Computed values

Task: estimate the PBE0-D3(BJ)/SMD//B3LYP-D4 result for the splitting of Ge(OH)3-OSiH3 (model cluster for the oxide of SiGe) at its Ge–O bond with OH⁻ as the etchant in aqueous medium (etchant 1 mol dm⁻³, 1 additional explicit solvent water, associative mechanism) (remark: this method missed its lab check; with so few waters the separated reactants lie too high, so the etchant seems too reactive).
Answer: Gibbs energy of the reactant complex relative to the separated reactants (25 °C) -30.3 kJ/mol, Gibbs energy of the first transition state relative to the separated reactants (Ge-O forms and 2 H transfers, 25 °C) 2.1 kJ/mol, Gibbs energy of the intermediate relative to the separated reactants (adduct, 25 °C) -46.8 kJ/mol, Gibbs energy of the second transition state relative to the separated reactants (Ge-O breaks, 25 °C) -21.1 kJ/mol and Gibbs energy of the product complex relative to the separated reactants (25 °C) -40.1 kJ/mol

Task: estimate the DD-r²SCAN result for V_O in alpha-BeO (total magnetization (μB): 1 for q = -3, 0 for q = -4, metastable minimum for q = -3) (remark: one charge is never the lowest (negative U); the same atoms are lower as another defect; an unsure charge correction; such values missed their lab check).
Answer: relaxation energy (charge -3, from the geometry of charge -4) 1.96 eV and relaxation energy (charge -4, from the geometry of charge -3) 1.45 eV

Q: What does harmonic transition-state theory on r²SCAN+rVV10//rev-vdW-DF2 give for the dissociation of adsorbed N2H4 into adsorbed NH2NH and H on PF3-precovered Ir(111) (2.9 PF3 per nm²) (A = 1.03 nm²) (remark: the same calculation in rev-vdW-DF2 missed its lab check on clean surfaces' barriers)?
A: The log10 of the forward rate constant in s⁻¹ (200 °C) is 5.8, the log10 of the forward rate constant in s⁻¹ (300 °C) is 7.0, the log10 of the forward rate constant in s⁻¹ (400 °C) is 7.9 and the log10 of the backward rate constant in s⁻¹ (300 °C, per site at unit coverages) is 3.7.

Q: What does ωB97M-V//ωB97X-D3(BJ) give for gaseous Hf(iPr)(NMe2)3 (name: tris(dimethylamido)(isopropyl)hafnium)?
A: The C 2p share of the orbital emptied by vertical ionization is 54 %, the H 1s share of the orbital emptied by vertical ionization is 16 %, the N 2p share of the orbital emptied by vertical ionization is 14 %, the Hf 5d share of the orbital emptied by vertical ionization is 7 % and the root-mean-square radius of the orbital emptied by vertical ionization is 2.0 Å.